crystal & theory & result \\
\hline
interface of Si$_{1-x}$Ge$_x$ (x = 0.46875) with Si$_{1-x}$Ge$_x$ (x = 0.59375) on Si$_{0.25}$Ge$_{0.75}$(001) & HSE06 with spin–orbit coupling & conduction band step from Si$_{0.53125}$Ge$_{0.46875}$ to Si$_{0.40625}$Ge$_{0.59375}$ 0.125 eV; valence band step from Si$_{0.40625}$Ge$_{0.59375}$ to Si$_{0.53125}$Ge$_{0.46875}$ -0.0727 eV; calculated bandgap of Si$_{0.53125}$Ge$_{0.46875}$ 0.807 eV; calculated bandgap of Si$_{0.40625}$Ge$_{0.59375}$ 0.860 eV \\
interface of MgS$_{1-x}$Te$_x$ (x = 0.375) with MgS$_{1-x}$Se$_x$ (x = 0.5) on InP(001) & HSE06 with spin–orbit coupling & conduction band step from MgS$_{0.625}$Te$_{0.375}$ to MgS$_{0.5}$Se$_{0.5}$ -0.118 eV; valence band step from MgS$_{0.5}$Se$_{0.5}$ to MgS$_{0.625}$Te$_{0.375}$ 1.17 eV; calculated bandgap of MgS$_{0.625}$Te$_{0.375}$ 2.73 eV; calculated bandgap of MgS$_{0.5}$Se$_{0.5}$ 3.79 eV \\
interface of Hg$_x$Mg$_{1-x}$Te (x = 0.625) with CdTe on CdTe(001) & HSE06 with spin–orbit coupling & conduction band step from Hg$_{0.625}$Mg$_{0.375}$Te to CdTe 0.398 eV; valence band step from CdTe to Hg$_{0.625}$Mg$_{0.375}$Te 0.101 eV; calculated bandgap of Hg$_{0.625}$Mg$_{0.375}$Te 0.767 eV; calculated bandgap of CdTe 1.27 eV \\
interface of AlSb with InSb on In$_{0.5}$Al$_{0.5}$Sb(001) & HSE06 with spin–orbit coupling & conduction band step from AlSb to InSb -0.616 eV; valence band step from InSb to AlSb -0.452 eV; calculated bandgap of AlSb 1.18 eV; calculated bandgap of InSb 0.115 eV \\
interface of β-(Al$_x$Ga$_{1-x}$)$_2$O$_3$ (x = 0.625) with β-(In$_x$Ga$_{1-x}$)$_2$O$_3$ (x = 0.125) on β-Ga$_2$O$_3$(010) & a dielectric-dependent hybrid with spin–orbit coupling & conduction band step from β-Al$_{1.25}$Ga$_{0.75}$O$_3$ to β-In$_{0.25}$Ga$_{1.75}$O$_3$ -1.49 eV; calculated bandgap of β-Al$_{1.25}$Ga$_{0.75}$O$_3$ 6.37 eV; calculated bandgap of β-In$_{0.25}$Ga$_{1.75}$O$_3$ 4.85 eV \\
interface of Si with Si$_{0.5625}$Ge$_{0.40625}$Sn$_{0.03125}$ on Si$_{0.25}$Ge$_{0.75}$(001) & HSE06 with spin–orbit coupling & conduction band step from Si to Si$_{0.5625}$Ge$_{0.40625}$Sn$_{0.03125}$ 0.412 eV; valence band step from Si$_{0.5625}$Ge$_{0.40625}$Sn$_{0.03125}$ to Si -0.218 eV; calculated bandgap of Si 0.627 eV; calculated bandgap of Si$_{0.5625}$Ge$_{0.40625}$Sn$_{0.03125}$ 0.822 eV \\
interface of GaSb with In$_{0.5625}$Al$_{0.4375}$As$_{0.9375}$Sb$_{0.0625}$ on In$_{0.5625}$Al$_{0.4375}$As$_{0.9375}$Sb$_{0.0625}$(001) & HSE06 with spin–orbit coupling & conduction band step from GaSb to In$_{0.5625}$Al$_{0.4375}$As$_{0.9375}$Sb$_{0.0625}$ -0.499 eV; valence band step from In$_{0.5625}$Al$_{0.4375}$As$_{0.9375}$Sb$_{0.0625}$ to GaSb 0.973 eV; calculated bandgap of GaSb 0.684 eV; calculated bandgap of In$_{0.5625}$Al$_{0.4375}$As$_{0.9375}$Sb$_{0.0625}$ 1.16 eV \\
interface of In$_{0.125}$Al$_{0.875}$P$_{0.25}$Sb$_{0.75}$ with GaAs$_{0.3125}$P$_{0.1875}$Sb$_{0.5}$ on InP(001) & HSE06 with spin–orbit coupling & conduction band step from In$_{0.125}$Al$_{0.875}$P$_{0.25}$Sb$_{0.75}$ to GaAs$_{0.3125}$P$_{0.1875}$Sb$_{0.5}$ -0.235 eV; valence band step from GaAs$_{0.3125}$P$_{0.1875}$Sb$_{0.5}$ to In$_{0.125}$Al$_{0.875}$P$_{0.25}$Sb$_{0.75}$ -0.0943 eV; calculated bandgap of In$_{0.125}$Al$_{0.875}$P$_{0.25}$Sb$_{0.75}$ 1.20 eV; calculated bandgap of GaAs$_{0.3125}$P$_{0.1875}$Sb$_{0.5}$ 0.866 eV \\